- HfIr₈ (I4/mmm): DFT-PBEsol D(E) averaged from about 0.2 eV below to about 0.2 eV above EF 1.080 states/eV per atom
- Ta₄MoIr₃ (I4/mmm), on the lattice of Zr4MoIr3: DFT-PBEsol (remark: doubtful: a control may not isolate what it is meant to, or may not be quite as described) D(E) averaged from about 0.2 eV below to about 0.2 eV above EF 1.187 states/eV per atom
- LaAlO (P4/nmm): DFT-PBEsol D(E) averaged from about 0.2 eV below to about 0.2 eV above EF 0.555 states/eV per atom, elastic tensor component C11 91.90 GPa, elastic tensor component C12 37.56 GPa, elastic tensor component C13 37.86 GPa, elastic tensor component C33 118.8 GPa, elastic tensor component C44 -4.90 GPa
- Nb2GeSe2 (R-3m), -1.2% uniaxial strain along [1-100]: DFT (LDA) D(E) averaged from about 0.2 eV below to about 0.2 eV above EF 0.554 states/eV per atom
- TaIr5 (C2/m): DFT-HSE06 D(E) averaged from about 0.2 eV below to about 0.2 eV above EF 0.573 states/eV per atom
- Ba2IrO4 (I4/mmm), +2% biaxial strain in the (001) plane, other dimensions held: r²SCAN+SOC D(E) averaged from about 0.2 eV below to about 0.2 eV above EF 0.480 states/eV per atom, energy difference ΔE with respect to the unstrained lattice 11.72 meV per atom, average in-plane stress (σxx + σyy)/2 (tensile > 0) 5.675 GPa
- Cr₄Ga (I4/m): WC D(E) averaged from about 0.2 eV below to about 0.2 eV above EF 0.713 states/eV per atom
- Hf₃Nb₃Pt₂ (Pmm2): DFT-PBEsol D(E) averaged from about 0.2 eV below to about 0.2 eV above EF 0.651 states/eV per atom, G_Hill 89.31 GPa, isotropic Young's modulus in the Voigt–Reuss–Hill (VRH) scheme 231.7 GPa, Poisson's ratio (Voigt–Reuss–Hill average) 0.297, isotropic aggregate VP 4.707 km/s, transverse sound velocity vt of the polycrystalline aggregate 2.528 km/s